Relaxed structures from a DFT study of N on B's site at the perfect screw dislocation in BN (F-43m)

They can include metastable forms and reference structures, such as a clean host or a free molecule. Learned potentials proposed many of the starting structures, and made any amorphous part.

The defect in the perfect supercell (B287N289), relaxed in r2SCAN:
576
Lattice="13.2641 -12.5055 0 13.2641 12.5055 0 0 0 10.2107" pbc="T T T"
N 13.263 -10.943 0
B 14.738 -10.421 0
N 10.317 -8.86 0.001
N 14.739 -8.858 0.001
B 11.79 -8.338 0.001
B 16.213 -8.336 0.002
N 7.37 -6.775 0
N 11.791 -6.775 0.001
N 16.213 -6.772 0.003
B 8.843 -6.253 0
B 13.264 -6.253 0.002
B 17.685 -6.248 0.009
N 8.843 -4.69 0
N 13.263 -4.69 0.002
N 17.667 -4.684 0.022
B 10.316 -4.169 0
B 14.735 -4.168 0.005
N 10.316 -2.606 0
N 14.736 -2.605 0.004
N 19.137 -2.59 0.028
B 11.789 -2.084 0.001
B 16.206 -2.081 0.009
N 11.79 -0.521 -0.001
N 16.209 -0.52 0.005
N 20.622 -0.506 0.021
N 25.052 -0.524 -0.001
B 13.263 0 0
B 17.681 0.004 0.008
B 22.103 -0.001 0.009
N 4.422 1.565 -0.001
N 17.684 1.564 0.003
N 22.106 1.56 0.003
B 19.158 2.086 0.004
B 23.58 2.082 0.002
N 19.159 3.647 0.001
N 5.897 3.652 -0.001
B 20.633 4.168 0.001
N 8.777 7.863 0.033
B 19.115 -4.152 0.054
B 20.603 -2.049 0.054
B 12.527 -10.422 1.277
N 12.527 -8.859 1.277
N 16.949 -8.857 1.277
B 9.58 -8.338 1.277
B 14.001 -8.338 1.278
N 9.58 -6.775 1.277
N 14.001 -6.774 1.279
N 18.421 -6.771 1.281
B 6.633 -6.253 1.276
B 11.053 -6.253 1.277
B 15.473 -6.252 1.281
B 19.89 -6.249 1.287
N 6.633 -4.69 1.275
N 11.053 -4.69 1.277
N 15.468 -4.689 1.285
N 19.878 -4.685 1.306
B 8.106 -4.168 1.276
B 12.526 -4.169 1.279
B 16.933 -4.165 1.295
B 21.349 -4.154 1.331
N 3.685 -2.605 1.273
N 8.106 -2.605 1.276
N 12.526 -2.606 1.278
N 16.938 -2.601 1.29
N 21.36 -2.59 1.305
B 5.158 -2.084 1.274
B 9.579 -2.084 1.276
B 13.998 -2.084 1.28
B 18.407 -2.073 1.298
B 22.839 -2.08 1.287
N 0.736 -0.522 1.274
N 5.158 -0.52 1.275
N 9.579 -0.521 1.274
N 14 -0.521 1.278
N 18.415 -0.513 1.29
N 22.841 -0.521 1.28
B 2.211 0 1.275
B 6.632 0.001 1.275
B 11.053 0 1.274
B 15.472 0.001 1.28
B 19.888 0.013 1.294
B 24.317 -0.001 1.278
N 2.211 1.563 1.276
N 6.632 1.565 1.274
N 11.054 1.563 1.271
N 15.475 1.563 1.277
N 19.893 1.569 1.284
N 24.317 1.562 1.277
B 3.685 2.085 1.276
B 8.107 2.085 1.273
B 12.528 2.084 1.272
B 16.947 2.086 1.279
B 21.369 2.085 1.281
N 12.529 3.646 1.268
N 16.949 3.648 1.276
N 21.37 3.647 1.278
N 8.106 3.651 1.271
B 5.158 4.169 1.278
B 9.578 4.172 1.262
B 14.002 4.168 1.27
B 18.422 4.169 1.277
N 9.572 5.75 1.254
N 14.003 5.731 1.268
N 18.424 5.732 1.275
B 11.051 6.254 1.258
B 15.476 6.252 1.27
N 11.034 7.818 1.253
N 15.476 7.816 1.27
B 12.524 8.337 1.261
B 16.949 8.337 1.272
N 12.525 9.899 1.27
B 14.001 10.42 1.272
B 2.948 -2.084 2.55
N 8.843 1.564 2.548
N 13.265 1.562 2.549
B 10.317 2.084 2.545
N 10.317 3.649 2.538
N 14.74 3.647 2.548
B 11.792 4.168 2.54
N 11.791 5.731 2.535
N 16.214 5.731 2.548
B 8.842 6.254 2.544
B 13.266 6.252 2.54
N 13.263 7.815 2.538
N 17.687 7.816 2.549
B 10.315 8.337 2.544
B 14.739 8.336 2.544
N 14.738 9.9 2.548
N 13.264 -10.943 2.553
B 14.738 -10.421 2.553
N 10.317 -8.859 2.554
N 14.738 -8.858 2.554
B 11.791 -8.338 2.554
B 16.211 -8.337 2.555
N 7.37 -6.774 2.553
N 11.79 -6.774 2.554
N 16.21 -6.773 2.557
B 8.843 -6.253 2.553
B 13.263 -6.253 2.555
B 17.683 -6.252 2.561
N 8.843 -4.69 2.553
N 13.262 -4.69 2.557
N 17.677 -4.687 2.567
B 5.896 -4.168 2.551
B 10.316 -4.169 2.553
B 14.733 -4.168 2.56
B 19.148 -4.166 2.578
N 5.895 -2.605 2.551
N 10.316 -2.606 2.553
N 14.734 -2.605 2.559
N 19.151 -2.6 2.57
N 23.579 -2.605 2.551
B 7.369 -2.084 2.551
B 11.789 -2.084 2.553
B 16.205 -2.081 2.563
B 20.627 -2.075 2.578
N 2.947 -0.521 2.551
N 7.369 -0.52 2.551
N 11.79 -0.522 2.551
N 16.208 -0.519 2.56
N 20.628 -0.514 2.567
N 25.054 -0.522 2.552
B 0 -0.001 2.552
B 4.421 0 2.551
B 8.843 0 2.55
B 13.263 0 2.553
B 17.68 0.005 2.563
B 22.105 0.002 2.561
N 4.421 1.564 2.552
N 17.683 1.566 2.558
N 22.106 1.564 2.556
B 5.895 2.085 2.552
B 14.738 2.084 2.551
B 19.157 2.089 2.559
B 23.581 2.084 2.555
N 5.895 3.649 2.552
N 19.159 3.649 2.555
B 7.37 4.169 2.551
B 16.212 4.169 2.55
B 20.633 4.169 2.554
N 7.368 5.733 2.551
B 17.687 6.253 2.55
N 8.839 7.819 2.555
B 11.79 10.42 2.551
B 12.527 -10.422 3.83
N 12.527 -8.858 3.83
N 16.948 -8.857 3.83
B 9.58 -8.337 3.831
B 14.001 -8.337 3.831
N 9.58 -6.774 3.83
N 14.001 -6.774 3.832
N 18.422 -6.773 3.833
B 6.632 -6.253 3.829
B 11.053 -6.253 3.831
B 15.474 -6.252 3.834
N 6.633 -4.69 3.828
N 11.053 -4.69 3.831
N 15.472 -4.689 3.837
N 19.893 -4.689 3.839
B 8.106 -4.168 3.829
B 12.526 -4.168 3.832
B 16.945 -4.167 3.842
B 21.375 -4.172 3.83
N 3.685 -2.605 3.826
N 8.106 -2.605 3.828
N 12.526 -2.606 3.832
N 16.945 -2.603 3.84
N 21.368 -2.603 3.839
B 5.158 -2.084 3.827
B 9.579 -2.084 3.829
B 13.998 -2.083 3.833
B 18.419 -2.082 3.843
B 22.843 -2.086 3.835
N 0.737 -0.521 3.827
N 5.158 -0.521 3.828
N 9.579 -0.521 3.827
N 13.999 -0.521 3.831
N 18.419 -0.518 3.84
N 22.843 -0.521 3.832
B 2.21 0 3.828
B 6.632 0.001 3.828
B 11.053 -0.001 3.826
B 15.472 0.002 3.833
B 19.894 0.003 3.841
B 24.317 -0.001 3.831
N 2.211 1.563 3.829
N 6.632 1.564 3.827
N 11.055 1.56 3.821
N 15.474 1.564 3.83
N 19.895 1.565 3.836
N 24.317 1.563 3.83
B 3.685 2.085 3.829
B 8.107 2.085 3.826
B 12.528 2.083 3.823
B 16.947 2.086 3.832
B 21.369 2.085 3.834
N 8.107 3.647 3.823
N 12.53 3.645 3.818
N 16.949 3.648 3.829
N 21.37 3.647 3.831
B 5.159 4.169 3.831
B 9.584 4.165 3.816
B 14.003 4.168 3.821
B 18.422 4.17 3.83
N 9.585 5.725 3.806
N 14.005 5.73 3.817
N 18.423 5.732 3.828
B 11.059 6.249 3.811
B 6.633 6.254 3.835
B 15.477 6.252 3.822
N 11.062 7.813 3.806
N 15.479 7.816 3.82
B 12.532 8.334 3.816
B 16.95 8.337 3.824
N 12.529 9.899 3.823
B 14.001 10.42 3.825
N 13.264 -10.943 5.105
B 14.738 -10.421 5.106
N 10.317 -8.859 5.107
N 14.738 -8.858 5.107
B 11.791 -8.338 5.107
B 16.212 -8.336 5.107
N 7.369 -6.774 5.106
N 11.791 -6.774 5.107
N 16.212 -6.773 5.109
B 8.843 -6.253 5.106
B 13.265 -6.253 5.108
B 17.687 -6.252 5.111
N 8.843 -4.69 5.106
N 13.264 -4.689 5.11
N 17.687 -4.688 5.116
B 5.895 -4.168 5.104
B 10.316 -4.169 5.106
B 14.738 -4.168 5.112
B 19.167 -4.17 5.12
N 5.895 -2.605 5.104
N 10.316 -2.606 5.106
N 14.736 -2.605 5.111
N 19.159 -2.605 5.117
N 23.583 -2.609 5.102
B 2.947 -2.084 5.103
B 7.368 -2.084 5.104
B 11.789 -2.084 5.106
B 16.209 -2.083 5.112
B 20.637 -2.091 5.119
N 2.947 -0.52 5.104
N 7.368 -0.521 5.104
N 11.79 -0.521 5.104
N 16.21 -0.52 5.111
N 20.633 -0.523 5.116
N 25.054 -0.522 5.104
B -0.001 -0.001 5.105
B 4.421 0.001 5.104
B 8.842 0 5.103
B 13.262 0.001 5.105
B 17.683 0.002 5.112
B 22.107 -0.002 5.111
N 4.421 1.564 5.105
N 8.843 1.562 5.101
N 13.264 1.563 5.103
N 17.685 1.564 5.11
N 22.106 1.562 5.109
B 5.896 2.086 5.104
B 10.319 2.08 5.096
B 14.737 2.085 5.104
B 19.159 2.084 5.111
B 23.581 2.083 5.107
N 5.896 3.648 5.104
N 10.324 3.634 5.088
N 14.739 3.647 5.101
N 19.16 3.647 5.108
B 7.372 4.17 5.103
B 11.795 4.164 5.092
B 16.211 4.169 5.103
B 20.633 4.168 5.107
N 7.373 5.731 5.102
N 11.802 5.724 5.084
N 16.213 5.732 5.101
B 8.856 6.246 5.087
B 13.27 6.25 5.091
B 17.686 6.253 5.103
N 8.852 7.809 5.055
N 13.28 7.814 5.087
N 17.686 7.816 5.103
B 10.327 8.326 5.087
B 14.743 8.336 5.095
N 14.74 9.9 5.101
B 11.79 10.418 5.103
N 9.602 5.691 6.34
N 11.099 7.809 6.34
B 12.527 -10.422 6.382
N 12.528 -8.859 6.383
N 16.95 -8.856 6.383
B 9.58 -8.339 6.383
B 14.002 -8.337 6.383
N 9.58 -6.775 6.383
N 14.003 -6.773 6.385
N 18.424 -6.772 6.384
B 6.632 -6.253 6.381
B 11.054 -6.253 6.383
B 15.478 -6.252 6.386
N 6.632 -4.69 6.381
N 11.053 -4.69 6.383
N 15.48 -4.689 6.39
N 19.909 -4.692 6.392
B 8.106 -4.168 6.381
B 12.527 -4.168 6.384
B 16.955 -4.166 6.39
B 21.424 -4.207 6.382
N 3.685 -2.605 6.379
N 8.105 -2.605 6.381
N 12.526 -2.605 6.384
N 16.949 -2.605 6.391
N 21.376 -2.616 6.392
B 5.158 -2.084 6.38
B 9.579 -2.084 6.381
B 13.999 -2.083 6.385
B 18.421 -2.083 6.386
B 22.843 -2.094 6.385
N 0.737 -0.521 6.38
N 5.158 -0.52 6.381
N 9.579 -0.521 6.38
N 14 -0.521 6.383
N 18.422 -0.522 6.39
N 22.843 -0.524 6.384
B 2.21 0 6.381
B 6.632 0.001 6.38
B 11.053 0 6.38
B 15.473 0.001 6.385
B 19.896 -0.007 6.39
B 24.316 -0.003 6.382
N 2.211 1.564 6.382
N 6.632 1.564 6.38
N 11.054 1.562 6.377
N 15.474 1.564 6.382
N 19.897 1.558 6.389
N 24.317 1.562 6.383
B 3.685 2.086 6.382
B 8.107 2.086 6.378
B 12.527 2.085 6.378
B 16.947 2.085 6.384
B 21.37 2.081 6.386
N 8.108 3.646 6.375
N 12.529 3.646 6.374
N 16.948 3.648 6.381
N 21.37 3.645 6.384
B 5.161 4.171 6.382
B 9.59 4.16 6.36
B 14.001 4.169 6.376
B 18.422 4.169 6.382
N 14.003 5.731 6.373
N 18.423 5.732 6.381
B 11.064 6.246 6.355
B 6.641 6.257 6.385
B 15.475 6.253 6.377
N 15.477 7.816 6.376
B 12.539 8.33 6.36
B 16.949 8.337 6.379
N 12.53 9.898 6.375
B 14 10.42 6.378
N 8.957 7.735 7.466
B 19.183 -4.154 7.65
B 20.627 -2.112 7.649
N 10.319 3.645 7.649
B 11.791 4.17 7.649
N 11.793 5.73 7.646
B 8.873 6.285 7.606
B 13.264 6.252 7.649
N 13.268 7.814 7.648
B 10.297 8.298 7.606
N 13.263 -10.943 7.658
B 14.739 -10.421 7.658
N 10.316 -8.861 7.66
N 14.74 -8.857 7.66
B 11.79 -8.339 7.659
B 16.215 -8.335 7.659
N 7.369 -6.775 7.658
N 11.791 -6.775 7.66
N 16.217 -6.77 7.663
B 8.843 -6.254 7.659
B 13.265 -6.253 7.66
B 17.695 -6.249 7.661
N 8.843 -4.69 7.658
N 13.265 -4.69 7.661
N 17.705 -4.686 7.677
B 5.895 -4.168 7.657
B 10.316 -4.169 7.659
B 14.738 -4.168 7.663
N 5.895 -2.605 7.657
N 10.316 -2.605 7.658
N 14.737 -2.605 7.662
N 19.161 -2.606 7.668
N 23.574 -2.617 7.653
B 2.947 -2.084 7.655
B 7.369 -2.084 7.657
B 11.789 -2.084 7.659
B 16.209 -2.083 7.664
N 2.948 -0.52 7.657
N 7.369 -0.52 7.657
N 11.79 -0.521 7.658
N 16.21 -0.52 7.662
N 20.636 -0.541 7.676
N 25.051 -0.526 7.657
B 4.421 0.001 7.657
B 8.842 0.001 7.656
B 13.263 0.001 7.658
B 17.683 0.001 7.663
B 22.106 -0.01 7.661
N 4.422 1.566 7.658
N 8.843 1.564 7.655
N 13.264 1.563 7.656
N 17.685 1.563 7.661
N 22.105 1.556 7.662
B 5.897 2.087 7.657
B 10.318 2.086 7.653
B 14.737 2.085 7.657
B 19.159 2.083 7.662
B 23.58 2.08 7.659
N 14.738 3.647 7.654
N 19.159 3.646 7.659
N 5.898 3.653 7.657
B 7.376 4.177 7.652
B 16.211 4.169 7.656
B 20.633 4.167 7.659
N 7.378 5.742 7.653
N 16.212 5.732 7.655
B 17.685 6.253 7.656
N 17.686 7.816 7.656
B 14.738 8.335 7.652
N 14.738 9.9 7.654
B 11.785 10.412 7.652
B 13.263 12.503 7.657
B 12.526 -10.425 8.935
N 12.527 -8.86 8.935
N 16.953 -8.851 8.935
B 9.58 -8.339 8.935
B 14.002 -8.338 8.935
N 9.58 -6.775 8.935
N 14.002 -6.774 8.937
N 18.437 -6.753 8.939
B 6.632 -6.253 8.934
B 11.054 -6.254 8.935
B 15.476 -6.252 8.937
N 6.633 -4.69 8.933
N 11.053 -4.69 8.935
N 15.476 -4.688 8.939
B 8.106 -4.168 8.934
B 12.527 -4.169 8.936
B 16.947 -4.164 8.945
N 3.684 -2.605 8.932
N 8.106 -2.605 8.934
N 12.527 -2.606 8.936
N 16.946 -2.603 8.943
B 5.158 -2.084 8.933
B 9.579 -2.084 8.934
B 13.999 -2.083 8.937
B 18.414 -2.078 8.95
B 22.858 -2.113 8.931
N 0.736 -0.522 8.933
N 5.158 -0.52 8.933
N 9.579 -0.521 8.933
N 14 -0.521 8.936
N 18.419 -0.52 8.942
N 22.829 -0.542 8.939
B 2.211 0 8.933
B 6.632 0.001 8.933
B 11.053 0.001 8.933
B 15.473 0.001 8.937
B 19.892 0 8.945
B 24.315 -0.01 8.934
N 2.212 1.565 8.934
N 6.633 1.565 8.933
N 11.054 1.563 8.931
N 15.474 1.563 8.935
N 19.895 1.561 8.938
N 24.314 1.556 8.935
B 3.687 2.087 8.934
B 8.107 2.087 8.93
B 12.527 2.085 8.931
B 16.947 2.085 8.936
B 21.369 2.082 8.937
N 12.528 3.647 8.928
N 16.949 3.647 8.934
N 21.37 3.645 8.936
N 8.107 3.651 8.929
B 5.166 4.174 8.934
B 9.582 4.176 8.921
B 14.001 4.169 8.929
B 18.422 4.169 8.934
N 9.581 5.74 8.919
N 14.002 5.731 8.928
N 18.423 5.731 8.933
B 6.664 6.249 8.932
B 11.05 6.255 8.921
B 15.475 6.253 8.93
N 11.046 7.812 8.918
N 15.476 7.816 8.93
B 12.521 8.333 8.921
B 16.948 8.337 8.931
N 12.525 9.898 8.929
B 14 10.419 8.93
N 19.891 -4.642 9.013
N 21.323 -2.616 9.013
N 21.154 -4.016 9.3
B 5.896 -4.168 10.209
N 5.895 -2.605 10.209
N 23.576 -2.608 10.207
B 2.947 -2.084 10.208
B 7.369 -2.084 10.209
N 2.947 -0.52 10.209
N 7.369 -0.52 10.209
B 0 -0.001 10.209
B 4.421 0.001 10.209
B 8.843 0.001 10.208
N 8.843 1.565 10.207
N 13.265 1.563 10.208
B 5.896 2.085 10.209
B 10.317 2.086 10.205
B 14.738 2.085 10.209
N 14.739 3.647 10.207
N 10.316 3.65 10.201
B 7.371 4.166 10.206
B 11.791 4.17 10.202
B 16.212 4.169 10.208
N 7.37 5.737 10.207
N 11.791 5.731 10.2
N 16.213 5.731 10.207
B 8.831 6.248 10.175
B 13.264 6.252 10.201
B 17.686 6.253 10.208
N 13.262 7.815 10.201
N 17.686 7.816 10.208
B 14.737 8.336 10.204
B 10.317 8.35 10.175
N 14.737 9.9 10.207
B 11.794 10.42 10.206
